Computed values

Task: estimate the r²SCAN+rVV10 result for the reaction Si-O + NH3 → Si-NH2 + H-O of one molecule with one Si-O bond in amorphous phase of Zn2SiO4 (reacted structure, one 1.61 Å bond chosen as representative, attacked Si (4 O), leaving O (1 Si, 2 Zn, at 108° and 143° to the bond)) (remark: a learned potential made the glass; other bonds change too; the attacked bond doesn't fully break).
Answer: Bader charge of the attacked Si 3.19 e, Bader charge of the leaving O -1.37 e, Bader charge of the molecule's N -1.50 e and Bader charge of the transferred H 0.63 e

Q: What does r²SCAN+rVV10 give for the reaction Si-CH3 + HBr → Si-Br + CH4 of one molecule with one Si-CH3 bond in a-SiC:H (42 at.% H, Si40C44H60) (bond length 1.86 Å (representative site), attacked Si bonded to 4 C, leaving C bonded to 3 H and 1 Si, angles to the bond 107°, 113° and 114°, precursor state with the molecule alongside) (remark: the glass is a bond-switching model)?
A: The Bader charge of the attacked Si is 2.75 e, the Bader charge of the leaving C is -0.78 e, the Bader charge of the molecule's Br is -0.23 e and the Bader charge of the transferred H is 0.20 e.

Task: estimate the r²SCAN+rVV10 result for the reaction Si-O + HCl → Si-Cl + H-O of one molecule with one Si-O bond in a-SiOₓ (x = 1.5, Si44O66 model) (one 1.63 Å bond taken as typical, in a 156° Si–O–Si linkage with 4 O on the attacked Si and 2 Si on the leaving-group O, once the product has formed) (remark: the glass is a bond-switching model).
Answer: Bader charge of the attacked Si 3.19 e, Bader charge of the leaving O -1.46 e, Bader charge of the molecule's Cl -0.76 e and Bader charge of the transferred H 0.65 e

Task: estimate the r²SCAN+rVV10 result for the reaction Si-O + HCl → Si-Cl + H-O of one molecule with one Si-O bond in SiO2 in a low-density amorphous state (once reacted, at one 1.64-Å bond, selected as giving a low product energy, whose attacked Si carries 4 O and whose leaving O carries 2 Si set at 134° to the bond) (remark: the glass is a bond-switching model).
Answer: Bader charge of the attacked Si 3.20 e, Bader charge of the leaving O -1.46 e, Bader charge of the molecule's Cl -0.75 e and Bader charge of the transferred H 0.65 e

Task: estimate the r²SCAN+rVV10 result for the reaction Si-N + HCl → Si-Cl + H-N of one molecule with one Si-N bond in silicon-rich amorphous SiN:H containing 13 at.% hydrogen (modeled as Si52N56H16) (at one 1.78 Å bond picked for a low transition state, with the attacked Si bonded to 3 N and 1 Si, and the leaving N to 3 Si at angles of 103° and 113° to the bond, before the molecule comes) (remark: the glass is a bond-switching model).
Answer: Bader charge of the attacked Si 2.72 e and Bader charge of the leaving N -2.29 e

Q: What does r²SCAN+rVV10 give for the reaction Si-N + HCl → Si-Cl + H-N of one molecule with one Si-N bond in amorphous SiCN:H with a hydrogen content of 21 at.% (simulation cell Si46N32C26H28) (at one 1.71 Å bond picked for a low transition state and as typical, with the attacked Si bonded to 1 H and 3 N, and the leaving N to 1 H and 2 Si at angles of 92° and 131° to the bond, in the product) (remark: the glass is a bond-switching model; the attacked bond doesn't fully break)?
A: The Bader charge of the attacked Si is 2.96 e, the Bader charge of the leaving N is -1.70 e, the Bader charge of the molecule's Cl is -0.77 e and the Bader charge of the transferred H is 0.45 e.

Q: What does r²SCAN+rVV10 give for the reaction Si-N + HBr → Si-Br + H-N of one molecule with one Si-N bond in amorphous phase of Hf2Si2O5N2 (at one 1.78 Å bond picked for a low product and as typical, with the attacked Si bonded to 3 O and 1 N, and the leaving N to 3 Si at angles of 116° and 120° to the bond, before the molecule comes) (remark: a learned potential made the glass)?
A: The Bader charge of the attacked Si is 3.21 e and the Bader charge of the leaving N is -2.30 e.

Task: estimate the r²SCAN+rVV10 result for the reaction Si-C + HCl → Si-Cl + H-C of one molecule with one Si-C bond in a-SiOCN (11 at.% H, Si40O40N18C10H14 supercell) (molecule in place before attack on Si with 3 O and 1 C ligands, at one bond of length 1.98 Å selected for a low TS, leaving C attached to 2 H and 2 Si at 101°, 102° and 140° relative to the bond) (remark: the glass is a bond-switching model).
Answer: Bader charge of the attacked Si 3.09 e, Bader charge of the leaving C -1.33 e, Bader charge of the molecule's Cl -0.36 e and Bader charge of the transferred H 0.35 e

Q: What does r²SCAN+rVV10 give for the reaction Si-O + HBr → Si-Br + H-O of one molecule with one Si-O bond in amorphous silicon oxycarbide with 9% C and no H (modelled as Si42C10O64) (at one 1.68 Å bond picked for a low transition state, with the attacked Si bonded to 3 O and 1 C, and the leaving O to 2 Si at an angle of 125° to the bond, with the molecule beside it, before it reacts) (remark: the glass is a bond-switching model)?
A: The Bader charge of the attacked Si is 3.14 e, the Bader charge of the leaving O is -1.62 e, the Bader charge of the molecule's Br is -0.17 e and the Bader charge of the transferred H is 0.19 e.

Q: What does r²SCAN+rVV10 give for the reaction Si-O + HBr → Si-Br + H-O of one molecule with one Si-O bond in amorphous phase of HfSiO4 (pristine network before the molecule arrives, at one representative 1.62 Å bond from the attacked Si in its SiO4 unit to the leaving O, which bridges 2 Si at 138°) (remark: a learned potential made the glass)?
A: The Bader charge of the attacked Si is 3.26 e and the Bader charge of the leaving O is -1.63 e.